Computed values

At the PBEsol level, ZnAuNi2 (space group Cmmm, #65) (remark: without LO-TO splitting) shows a highest zone-center phonon of 267 cm⁻¹.

At the PBE0 level, CoLaH6 (space group R-3m, #166) ((0001) in-plane biaxial strain of -1.5%) shows a calculated smallest direct gap of 4.128 eV.

According to PBEsol, InIrLaCa (space group Amm2, #38) has a formation energy of -0.5 eV per atom.

According to EAM (force field), Ag3Au2 (space group C2/m, #12) has a volume of 17 Å³ per atom.

At the EAM (force field) level, CuAl4 (space group R-3m) shows a lowest optical phonon at the zone centre (negative if imaginary) of 72.28 cm⁻¹.

At the PET-OMat-S (machine-learned potential) level, Ni2GeO4 (space group Fd-3m) (at 12 GPa) shows a volume of 10 Å³ per atom.

According to r2SCAN, AlScN2 (space group P3m1, #156) (uniaxial [11-20] strain of -0.75%) has a lowest optical phonon at the zone centre (negative if imaginary) of 207.4 cm⁻¹, a mean lattice thermal conductivity at 300 K of 71.97 W/(m K), a lattice thermal conductivity across the c axis at 300 K of 79.34 W/(m K), a lattice thermal conductivity along the c axis at 300 K of 57.25 W/(m K) and a mean lattice thermal conductivity at 300 K with a single isotope of each element of 72.01 W/(m K).

According to LDA, BiBa2SbO2Te3 (space group Cm, #8) (remark: doubtful: it includes the strain energy of another functional's geometry) has a formation energy of -1.5 eV per atom.

At the PBEsol level, CaPtSiGe2 (space group I4mm) (+2.4% biaxial strain in the (110) plane) (remark: without LO-TO splitting) shows a highest zone-center phonon of 364 cm⁻¹.

According to PBEsol, ZnPdRhCd (space group F-43m, #216) has a bulk modulus of 166 GPa.

At the HSE06 level, AlAg2Sr (space group R-3m, #166) shows a density of states within about 0.2 eV of the Fermi level of 0.422 states/eV per atom and a mean Fermi velocity of 8.208 10⁵ m/s.

According to Stillinger-Weber (force field), Zn5S3Te2 (space group R3m, #160) has a shear modulus (Hill average) of 35.86 GPa, a Young's modulus (Hill average) of 96.52 GPa, an elastic constant C11 of 188.5 GPa, an elastic constant C12 of 94.51 GPa, an elastic constant C13 of 68.37 GPa and an elastic constant C33 of 127.5 GPa.